PBE predicts that a neutral N-site vacancy in hexagonal gallium nitride (calculated in a cell of 36 atoms) (remark: doubtful) has a net spin moment of the cell of 0.401 μB and a largest spin moment on one atom of 0.026 μB.
HSE06@PBE gives a neutral C-site vacancy in calcium cyanamide (CaCN2) (space group C2/m, monoclinic) ((0001)-oriented, in-plane biaxial strain of -0.5%, supercell size 32 atoms) (remark: doubtful) a calculated widest gap near the Fermi level of 2.421 eV and a net spin moment of the cell of 2 μB.